Calculated properties

According to DFT (r2SCAN), the (110) surface plane of Al3 Nb1 Ni2 (space group P4/mmm, No. 123) (8.1 Å thick film) has a DOS within ~0.2 eV of EF of 0.608 states/eV per atom.
According to PET-MAD-S 1.6 (machine-learned potential), Cd1 Sb2 (space group P-3m1, No. 164) has a V/N of 28.0 Å³ per atom.
According to WC, Ag1 H4 K1 Tl2 (space group Imm2, No. 44) (remark: doubtful: the gap is so narrow that the bands may be inverted) has a directionally averaged hole effective mass (harmonic mean) of 0.386 m₀.
According to hybrid DFT (HSE06), cubic BaF2 (space group Fm-3m) has an a-axis lattice constant of 6.207 Å. As measured, it has a = 6.2 Å (cubic, 300 K).
According to DFT-PBEsol, Bi1 La1 O3 (space group P21/c, No. 14) has a CBM effective mass of 0.78 m₀.
According to rev-vdW-DF2, Br2 Cl4 Ta2 Zn1 (space group C2/m, No. 12) has a ΔE_mix vs. C2/m Ta2ZnBr6 and C2/m Ta2ZnCl6 of 14.40 meV per atom.
At the SevenNet-l3i5 (machine-learned potential) level, Ba2 Hf1 O12 Pb2 Zr3 (space group P-4m2, No. 115) shows a V/N of 15.0 Å³ per atom.
At the MACE-MPA-0 (machine-learned potential) level, the (010) surface plane of Ge1 Ni1 V1 (space group P21/m, No. 11) (6.1 Å thick film) shows a surface energy of 2.01 J/m2.
According to DFT (r2SCAN), a neutral La vacancy defect in Au1 La1 O1 S1 (space group Cmme, No. 67) (32 atoms per supercell, pure elements as reference) has a formation energy of 10.86 eV.
At the HISS level, Y3ZrRh4 (space group P4/mmm) shows a DOS within ~0.4 eV of EF of 0.412 states/eV per atom.
According to DFT (r2SCAN), Ge3 Ir4 Pb1 (space group Pm, No. 6) (remark: doubtful: the cell and its end members may not have kept one structure) has a ΔE_mix vs. Pnma IrGe and Pnma IrPb of 59.55 meV per atom.
At the DFT (r2SCAN) level, Ca2 In1 Ir1 N1 (space group P4/mmm, No. 123) shows an a-axis lattice constant of 5.119 Å and a unit-cell parameter c of 3.798 Å.
At the DFT-PBEsol level, the (10-10) surface plane of Hf1 Po1 (space group P63/mmc, No. 194) (9.6 Å thick film) shows a DOS within ~0.2 eV of EF of 0.660 states/eV per atom.
According to DFT-PBEsol, NaHClBr (space group Cm) has a V/N of 25.3 Å³ per atom.
According to DFT (r2SCAN), a neutral N vacancy defect (site 4 of 7) in As1 Ga6 In2 N7 (space group P3m1, No. 156) (48-atom host supercell) (remark: doubtful) has a net spin magnetisation per cell of 0.115 μ_B and a largest single-site spin moment (m_max) of 0.011 μ_B.
According to PET-OMat-S (machine-learned potential), the (010) surface of Pd4Te (space group Fdd2) (6.6 Å film) has a surface energy of 0.96 J/m2.